Simulation summary

formula, system, functional, remark, result
AlEt3 adsorbed on amorphous SiO2 with 4.1 OH per nm², "not dissociated, surface concentration 0.69E14 cm-2", r²SCAN+rVV10, "one small patch, and a learned potential made the glass; the surface is metastable, as it has a lower form; at best metastable, as a reacted form is lower in r2SCAN+rVV10", shortest adsorbate–surface Al–O distance 2.00 Å; largest Δr(Al–C) upon adsorption 0.031 Å
"AlBr3-adsorbed hydroxylated α-Al2O3 (0001) surface, 15.3 bridging OH groups/nm²", "not dissociated, surface concentration 0.73E14 cm-2", r²SCAN+rVV10, -, "shortest adsorbate–surface Al–O distance 1.99 Å; length of the shortest O-H···Br H-bond, measured from the surface H atom to the acceptor 2.17 Å; largest Δr(Al–Br) upon adsorption 0.235 Å"